Computed values

DFT (r2SCAN) gives PbPd₅Sb (space group No. 123) a mean interband ε2 from 800 to 2500 nm of 40.
DFT (r2SCAN) predicts that SmSnZn (space group No. 194) has a mean interband ε2 from 800 to 2500 nm of 19.
DFT (r2SCAN) gives PdSn₂Y (space group No. 129) a mean interband ε2 from 800 to 2500 nm of 17.
DFT (r2SCAN) gives GaIr₄Si₃Zr₂ (space group No. 115) a mean interband ε2 from 800 to 2500 nm of 26.
r2SCAN+rVV10 predicts that BeBiNb (space group No. 63) has a mean interband ε2 from 800 to 2500 nm of 24.
DFT (r2SCAN) predicts that MgPd8Al2 (space group Immm) has a mean interband ε2 from 800 to 2500 nm of 44.
DFT (r2SCAN) predicts that B₂Co₂La₃N₃ (space group No. 139) has a mean interband ε2 from 800 to 2500 nm of 9.5.
DFT (r2SCAN) predicts that Al₄HfV₂ (space group No. 139) has a mean interband ε2 from 800 to 2500 nm of 31.
DFT (r2SCAN) gives Ge₃Hf₅P (space group No. 193) a mean interband ε2 from 800 to 2500 nm of 28.
DFT (r2SCAN) predicts that Am (space group P63/mmc) has a mean interband ε2 from 800 to 2500 nm of 36.
DFT (r2SCAN) predicts that LaNiC (space group P42/mmc) has a mean interband ε2 from 800 to 2500 nm of 20.
DFT (r2SCAN) gives Al₃Si₂Zr₃ (space group No. 189) a mean interband ε2 from 800 to 2500 nm of 38.